DFT-r2SCAN run on Y3Ga3Ir2O12 (space group Ia-3d) finished: atomic volume = 11.9 A^3/atom
r2SCAN+rVV10 run on Ca15GeSi16N32 (space group P1, no. 1) finished: calculated energy band gap = 3.06 eV
r2SCAN+rVV10, against HSE06's band edges run on Na5In4I9 (space group I4/mmm), interstitial H finished: position of the defect's donor level below E_CBM = 1.72 eV, acceptor level above the VBM = 0.68 eV, depth of the defect's deepest level from the nearer band edge = 0.68 eV, defect formation energy of interstitial hydrogen in the +1 charge state for EF at the top of the valence band = 1.07 eV
a calculation of effective masses (r2SCAN on HSE06's structure, without spin-orbit coupling) run on Li2GaBS4 (space group I-4, no. 82) finished: conduction-band density of states effective mass = 0.47 m_0, valence-band DOS effective mass = 0.76 m_0, average effective mass of holes = 0.80 m_0, smallest splitting between the lowest and next conduction bands near the conduction band minimum = 0.77 eV, smallest principal value of the conduction-band effective mass tensor = 0.41 m_0, effective electron mass mn* in the direction of largest mass = 0.51 m_0
r2SCAN+rVV10 run on Sr2BeSiF2 (space group P63/mmc) finished: Wulff-shape surface energy Σγ_hkl A_hkl/ΣA_hkl = 0.79 J/m^2, largest {hkl} Wulff area fraction = 43 %, Wulff shape flatness = 1.73, Wulff shape elongation = 1, sphericity (Wulff construction) = 0.87, E_f of a 5 nm nanoparticle = -2.144 eV per atom
DFT-r2SCAN run on HfFe6Si4P2 (space group Immm, no. 71) finished: mass density = 7.21 g/cc, energy of cohesion = 4.91 eV per atom, DOS(EF) = 0.397 per eV per atom
DD-r2SCANH with spin-orbit coupling run on Rb2Zn3S4 (space group Ibam, no. 72) finished: smallest vertical gap relative to the band gap Eg, both from DD-r2SCANH = 0.00 eV
HSE06 with spin-orbit coupling where it matters, at 300 K run on CdAl2P4H4 (space group I-4, no. 82), carriers: holes finished: density of states effective mass of holes calculated with the HSE06 hybrid functional = 1.35 m_0
DFT-r2SCAN run on ZnSnP2 (space group C2) finished: E_f = -0.26 eV per atom [measured: ZnSnP2 (I-42d): formation enthalpy = -86.6 kJ/mol]
r2SCAN+rVV10 run on MgTe (space group F-43m, no. 216) finished: bulk modulus B = 39 GPa
r2SCAN+U run on K3Mn2HfO6 (space group C2, no. 5) finished: shear modulus G = 54 GPa, elastic modulus (E) = 137 GPa
HSEsol run on Ag8Mg3PdSi4Se16 (space group P-4m2, no. 115), NM calculation finished: mass density = 5.19 g/cc
DD-r2SCANH with spin-orbit coupling run on TlGaSe2 (space group I4/mcm, no. 140) finished: calculated energy band gap = 1.14 eV [measured: TlGaSe2 (monoclinic, C2/c): band gap = 1.95 eV (indirect)]
DFT-r2SCAN run on Ba2MnO4 (space group Pnma, no. 62) finished: calculated energy band gap = 0.81 eV
DFT-r2SCAN run on PdAg4Au7 (space group P2/m) finished: shear modulus G = 28 GPa, elastic modulus (E) = 79 GPa
DFT-r2SCAN run on MgZnAlO2(BO3) (space group Pbam) finished: shear modulus G = 90 GPa, elastic modulus (E) = 233 GPa